Simulation summary

[rev-vdW-DF2] CCHCHC(C)C(a) → CCHCHCC(a) + C(a) on the ruthenium (0001) surface: C-C distance in the transition state (breaking bond) = 2.32 Å, magnitude of the transition state's imaginary frequency (rigid slab) = 182 cm-1, net Bader charge on the adsorbate in the transition state = -1.54 e, zero-point correction to the forward barrier = -0.07 eV